Computed values

Calculations on Li2CdSiO4 (C2221) (+1% uniaxial strain along [001]) with DFT (PBE) yield a lattice constant a of 7.466 Å, a lattice constant b of 8.057 Å, a lattice constant c of 6.453 Å, a density of 3.737 g/cm³, a mean distance to the nearest neighbour of 1.803 Å and a shortest distance from Cd to its first shell of neighbours of 2.170 Å.
Calculations on Ruddlesden-Popper Sr3Fe2O6 (I4/mmm) with rigid-ion Morse (force field) yield a volume of 13.9 Å³/atom.
With DFT (PBE), we obtain for HfMoN₂ (P3̄m1, no. 164) (ε_biax = -2% in the (112̄0) plane) a lattice constant a of 2.929 Å, a lattice constant c of 5.679 Å, a density of 11.70 g/cm³, a mean distance to the nearest neighbour of 2.206 Å, a shortest distance from Hf to its first shell of neighbours of 2.233 Å and a longest distance from Hf to its first shell of neighbours of 2.240 Å.
With PET-MAD-S 1.6 (machine-learned potential), we obtain for SrSnNCl (R3m, no. 160) a shear modulus (Hill average) of 6.39 GPa, a Young's modulus (Hill average) of 17.62 GPa, an elastic constant C11 of 57.66 GPa, an elastic constant C12 of 50.61 GPa, an elastic constant C13 of 6.93 GPa and an elastic constant C33 of 22.48 GPa.
Calculations on RuNiSi2 (P21) (+1.6% biaxial strain in the (100) plane, other dimensions held) with DFT-LDA yield a calculated band gap of 0.00 eV.
With DFT (PBE), we obtain for Heusler TmAu2In (Fm-3m) a density of states within about 0.2 eV of the Fermi level of 3.402 states/eV per atom, a mean Fermi velocity of 1.205 10⁵ m/s, a spin polarisation near the Fermi level of -86.88 % and a largest spin moment on one atom of 1.334 μB.
With r2SCAN meta-GGA, we obtain for Rb₂OsCl₃Br₃ (Fmm2, no. 42) (using the K₂OsCl₃Br₃ cell parameters) a calculated band gap of 0.00 eV.
Calculations on Ge3N4 (P31c) with DFT-LDA yield a volume of 12.3 Å³/atom.
Calculations on ordered NiGe₀.₂₅Si₀.₇₅ (R3, no. 146) (ε_biax = -1.2% in the (0001) plane) with PET-OMat-S (machine-learned potential) yield an energy relative to the unstrained cell of 1.887 meV/atom and a mean in-plane stress, positive in tension of -2.165 GPa.
Calculations on HfVO₄ (Pc, no. 7) with PET-OMat-S (machine-learned potential) yield a bulk modulus of 202 GPa.
Calculations on ordered WSe₁.₂₅Te₀.₇₅ (Cm, no. 8) with PET-OMAD-S+D3(BJ) (machine-learned potential) yield a shear modulus (Hill average) of 46.23 GPa and a Young's modulus (Hill average) of 113.6 GPa.
Calculations on LaCuOS (P4/nmm) (+1.5% biaxial strain in the (110) plane) with DFT (PBE) yield a lowest optical phonon at the zone centre (negative if imaginary) of 52.40 cm⁻¹, a mean electronic relative permittivity of 7.338 and a long-wavelength refractive index (mean over directions) of 2.709.